Simulation summary

TiSi2(001) (C54, bare) vs. SiO2 (amorphous, 4.1 OH/nm²), initial uptake of tricarbonyl(trimethylenemethane)ruthenium after the inhibitor butanethiol (100 Pa; a full layer wherever it stays), at 10 Pa precursor | transition-state theory on r²SCAN+rVV10 (no better than guessing on published processes) (remark: this method missed its lab check on sticking probabilities; first steps on ideal surfaces, not a film's selectivity; one patch of a glass that a learned potential made; the reference surface relaxed to a lower form; the slab has a lower form; this approach missed its lab check on selectivity; uptake on TiSi2(001) is rough) | base-10 logarithm of the TiSi2(001)-to-SiO2 uptake rate ratio at 150 °C -38.9